Calculated properties

Within r2SCAN+rVV10, H2O adsorbed on a full inhibitor layer of chlorotrimethylsilane (bound by SiMe3Cl → SiC3H8Cl* + ½ H2; 2.5 per nm²) on clean (0001) facet of Ru (1.57 nm² periodic slab model) (remark: includes a rearrangement of the surface; some of the layer's molecules broke further as it was packed) is found to have a shift in the slab cell's dipole moment caused by adsorption (positive end towards vacuum counted as positive) of -0.04 e Å, a work function change ΔΦ on adsorption of 0.04 eV, a zero-point energy correction to the adsorption energy of 0.10 eV and an adsorption entropy from harmonic vibrational frequencies at 250 °C and 1 bar of -148 J/(mol K).
Within transition-state theory on optB88-vdW//r2SCAN+rVV10, the reaction C6H6O3P* + H* → C6H6 + HO3P* at a full inhibitor layer of phenylphosphonic acid (bound by PhPO3H2 + OH* → PC6H5O3* + H* + H2O; 3.3 per nm²) on a-HfO2 (6.7 OH/nm²) (1.19 nm² periodic slab model) (remark: r2SCAN+rVV10 missed its lab check on layers' densities and losses; one patch of a glass that a learned potential made; other bonds change too) is found to have a log10(k_rev/s⁻¹) at 250 °C of 7.5, an E_a,des of the gaseous product at 250 °C (Arrhenius) of 0.59 eV and a log10(k_des/s⁻¹) of the gaseous product at 250 °C of 9.9.
Within transition-state theory on ωB97M-V//r2SCAN+rVV10, bis(ethylcyclopentadienyl)ruthenium adsorbed on a full inhibitor layer of octylphosphonic acid (bound by OctPO3H2 + OH* → PC8H18O3* + H2O; 4.1 per nm²) on amorphous SiO2 with 4.1 OH per nm² (1.45 nm² cell, gas at 10 Pa) (remark: not checked against measurements; one patch of a glass that a learned potential made; the slab has a lower form; with estimated vibrations) is found to have a log10 of the equilibrium fractional coverage by the intact molecule at 250 °C, ignoring reactions of -8.2.
The reaction Ta(NMe2)5 → Ta(NMe2)4* + NMe2* (Ta(NMe2)5 = pentakis(dimethylamido)tantalum) at a full inhibitor layer of bis(dimethylamino)dimethylsilane (bound by SiMe2(NMe2)2 → SiC4H12N* + C2H6N*; 1.3 per nm²) on bare cubic TaN(100), distorted (1.54 nm² cell) was studied in optB88-vdW//r2SCAN+rVV10 (remark: not checked against measurements; a product has no bond to the surface, and might desorb; its electronic state is in doubt; the ideal slab's distortion is peculiar to this cell), where its energy change of reaction from isolated reactants to adsorbed products equals -0.39 eV.
The reaction C4H7O* + H2O → butanal + OH* at a full inhibitor layer of butanal (bound by butanal → C4H7O* + ½ H2; 6.1 per nm²) on bare Co(0001) (1.47 nm² cell, gas at 10 Pa) was studied in transition-state theory on rev-vdW-DF2//r2SCAN+rVV10 (remark: r2SCAN+rVV10 missed its lab check on layers' densities and losses; a higher saddle may lie on the way), where its log10(k_rev/s⁻¹) at 250 °C equals 9.5 and its log10 γ (γ = reaction probability per collision) at 250 °C equals -16.2.
The reaction MoOCl3* + H2 → MoHCl3(OH)* on amorphous Ta2O5 at 4.7 OH per nm² with surface O-MoOCl3* formed via O-H* + MoOCl4 → O-MoOCl3* + HCl (1.27 nm² periodic slab model) was studied in r2SCAN+rVV10 (remark: not checked against measurements; one patch of a glass that a learned potential made; the precursor's own reaction is doubtful; the slab has a lower form), where its ΔE‡ (from the adsorbed state) equals 1.89 eV, its apparent barrier (transition state vs. separated reactants) equals 1.81 eV and its E(adsorbed products) − E(separated reactants), with the surface annealed equals 0.53 eV.
Within rev-vdW-DF2//r2SCAN+rVV10, the reaction RuEt(CO)2* + H2 → RuH(CO)2* + C2H6 on TiN(111), with a full layer of O in the places of the next N, and H on one O in three, carrying the product of O-H* + RuCpEt(CO)2 → O-RuEt(CO)2* + CpH (0.93 nm² cell) (remark: not checked against measurements; a higher saddle may lie on the way; the precursor's own reaction is doubtful) is found to have a ΔE‡ (from the adsorbed state) of 1.27 eV and an apparent barrier (transition state vs. separated reactants) of 1.17 eV.
Bis(ethylcyclopentadienyl)ruthenium adsorbed on a full inhibitor layer of (dimethylamino)trimethylsilane (bound by SiMe3(NMe2) + H* → SiC3H9* + C2H7N; 3.3 per nm²), less one molecule per cell, on Si0.5Ge0.5(100) with Si–Ge dimers each carrying OH on the Si and H on the Ge, the OH alternating sides along the row (1.22 nm² periodic slab model) was studied in transition-state theory on optB88-vdW//r2SCAN+rVV10 (remark: not checked against measurements; one random arrangement of the alloy; with estimated vibrations), where its activation energy for molecular desorption from the Arrhenius equation at 250 °C equals 1.12 eV, its log10[k_des,mol (s⁻¹)] at 150 °C equals 4.9, its log10[k_des,mol (s⁻¹)] at 250 °C equals 7.5 and its log10[k_des,mol (s⁻¹)] at 350 °C equals 9.2.
The reaction N-H* + Hf(MeCp)2Me(OMe) → N-Hf(MeCp)2Me* + MeOH (Hf(MeCp)2Me(OMe) = methoxo(methyl)bis(methylcyclopentadienyl)hafnium) on amorphous Si3N4 surface with 4.3 F atoms and 4.3 NH groups per nm² (1.16 nm² periodic slab model) was studied in HSE06-D3(BJ)//r2SCAN+rVV10 (remark: not checked against measurements; its edge-sharing tetrahedra may be unusually reactive; one patch of a glass that a learned potential made; the slab has a lower form), where its energy change of reaction from isolated reactants to adsorbed products equals -0.79 eV, its energy of the separated products relative to the separated reactants equals -0.25 eV and its energy cost of desorbing the volatile by-product equals 0.54 eV.
The reaction N-H* + Ru(dmbd)(CO)3 → N-Ru(CO)3(dmbd·H)* (Ru(dmbd)(CO)3 = tricarbonyl(2,3-dimethylbutadiene)ruthenium) on a-Si2N2O with NH2, OH and NH surface densities of 1.7, 3.4 and 3.4 nm⁻² (1.18 nm² periodic slab model) was studied in optB88-vdW//r2SCAN+rVV10 (remark: not checked against measurements; its edge-sharing tetrahedra may be unusually reactive; one patch of a glass that a learned potential made; the slab has a lower form), where its energy change of reaction from isolated reactants to adsorbed products equals 0.47 eV.
Within transition-state theory on optB88-vdW//r2SCAN+rVV10, bis(diethylamino)silane adsorbed on a full inhibitor layer of butanethiol (bound by BuSH → C4H9S* + ½ H2; 6.1 per nm²), less one molecule per cell, on clean (111) facet of Cu (surface cell area 1.48 nm², p = 10 Pa) (remark: not checked against measurements; with estimated vibrations) is found to have a log10 of the equilibrium fractional coverage by the intact molecule at 250 °C, ignoring reactions of -6.6.
(cyclopentadienyl)indium adsorbed on a full inhibitor layer of (dimethylamino)trimethylsilane (bound by SiMe3(NMe2) + H* → SiC3H9* + C2H7N; 2.7 per nm²), less one molecule per cell, on a-Al2O3 (7.2 OH/nm²) (1.11 nm² periodic slab model) was studied in r2SCAN+rVV10 (remark: one patch of a glass that a learned potential made; the slab has a lower form), where its d_min(In_molecule–O_surface) equals 3.12 Å, its height of the precursor's In relative to the undisturbed layer's topmost non-H atom equals -2.4 Å and its total Bader charge of the adsorbed molecule equals 0.09 e.
The reaction [C4H9S]* + Ru(EtCp)2 → EtCp* + [C4H9S]Ru(EtCp) (Ru(EtCp)2 = bis(ethylcyclopentadienyl)ruthenium) at a full inhibitor layer of butanethiol (bound by BuSH → C4H9S* + ½ H2; 6.5 per nm²), less one molecule per cell, on bare NiAl(110) surface (surface cell area 0.92 nm², p = 10 Pa) was studied in transition-state theory on optB88-vdW//r2SCAN+rVV10 (remark: not checked against measurements; a lower path may exist; an inhibitor lifts off the surface, over an unknown barrier; from a constrained structure, not a true saddle; the final products' energy is unknown; the reference layer relaxed to a lower form; with estimated vibrations), where its lg(r_net / s⁻¹) per site, competing pathways excluded, T = 150 °C equals -62.2, its lg(r_net / s⁻¹) per site, competing pathways excluded, T = 250 °C equals -50.4 and its lg(r_net / s⁻¹) per site, competing pathways excluded, T = 350 °C equals -42.3.
Within r2SCAN+rVV10, the reaction [C4H9S]* + MoCl5 → Cl* + [C4H9S]MoCl4 at a full inhibitor layer of butanethiol (bound by BuSH + OH* → C4H9S* + H2O; 5.8 per nm²) on hydroxylated hexagonal La2O3(0001) slab with a surface OH concentration of 10.0 nm⁻² (1.20 nm² periodic slab model) (remark: not checked against measurements; other bonds change too; the slab has a lower form; the surface has many forms, and lower ones may exist) is found to have an energy change of reaction from isolated reactants to adsorbed products of -1.67 eV and an energy of the separated products relative to the separated reactants of -0.93 eV.
Within transition-state theory on r2SCAN+rVV10, HfCl4 adsorbed on a full inhibitor layer of (dimethylamino)dimethyl(3,3,3-trifluoropropyl)silane (bound by SiMe2(C2H4CF3)(NMe2) → SiC6H13NF3* + CH3*; 1.3 per nm²) on clean (110) facet of W (surface cell area 1.48 nm², p = 10 Pa) (remark: not checked against measurements; the inhibitors move aside, over an unknown barrier; with estimated vibrations) is found to have a log10 of the equilibrium fractional coverage by the intact molecule at 250 °C, ignoring reactions of 0.0.
Within transition-state theory on optB88-vdW//r2SCAN+rVV10, the reaction HfCl4 → HfCl3* + Cl* at a full inhibitor layer of butanethiol (bound by BuSH + OH* → C4H9S* + H2O; 5.5 per nm²), less one molecule per cell, on (0001)-oriented wurtzite ZnO with a hydroxyl-terminated surface carrying 5.6 bridged OH groups/nm² (surface cell area 1.44 nm², p = 10 Pa) (remark: not checked against measurements; from a constrained structure, not a true saddle; the polar slab has an unscreened field; the top may be a constrained point on the way into the layer; the top of the way in, as none of the reaction's own was located; with estimated vibrations) is found to have a base-10 logarithm of the unimolecular rate constant from the adsorbed state in s⁻¹ at 250 °C of 2.2.